Computed values

PBEsol gives Sc₄InN₅ (I4/m) (remark: without LO-TO splitting) an ω_max(Γ) of 549 cm⁻¹.
PBEsol gives Zn₂GeSiAs₄ (I-4) (remark: without LO-TO splitting) an ω_max(Γ) of 379 cm⁻¹.